r²SCAN+D3(BJ) run on Cs2IrOCl5(001) surface [Cmcm, #63], 17.3 Å thick finished: highest spin moment of any atom = 0.834 μ_B
HSE06 run on CsReCl6 [R-3], (11-20) surface, 9.3 Å film finished: highest spin moment of any atom = 1.373 μ_B
mBEEF run on MnFeGe [Pmmn], (010) surface, 3.8 Å film finished: highest spin moment of any atom = 3.999 μ_B
r2SCAN run on YRuO3 [Pnma], (001) surface, 10.2 Å film (remark: doubtful: a missing or small moment may come from starting with too little spin, or none) finished: highest spin moment of any atom = 0.773 μ_B